When PbSnC4N2H16I4Br2 [P1] is calculated with HSE06 with spin-orbit coupling, the HSE06+SOC band gap indirectness (E_dir − Eg) is 0.01 eV.